Computed values

The (10-11) surface of Sc2Co3Al [P63/mmc] was studied in r2SCAN, where its electron work function equals 3.25 eV. Sr8Ca7AuO16 [C2/m] was studied in r2SCAN0, where its V/N equals 15.5 Å3/atom. CaSiAs2 [I-42d] was studied in HSEsol, where its heat of formation equals -0.67 eV per atom. Within r2SCAN, the titanium tin oxide Ti3Sn2O8 [Pbam] is found to have a net magnetic moment μ of 0.00 μ_B/atom. Within r2SCAN, Hg6SnAs2S2F6 [P3m1] is found to have a bulk modulus K of 15 GPa. the calcium silver tantalum oxide Ca2AgTaO6 [P21/m] was studied in HSE06, where its calculated minimum direct energy gap equals 1.87 eV and its calculated SOC-corrected band gap equals 1.67 eV. A neutral missing oxygen atom (v_O) in gadolinium gallium oxide Gd3GaO6 [Cmc21] (under oxygen-rich conditions) was studied in r2SCAN, where its formation energy E_f equals 5.01 eV. Within r2SCAN, BaSc4Ir4 [P4/nmm] is found to have a heat of formation of -0.94 eV per atom.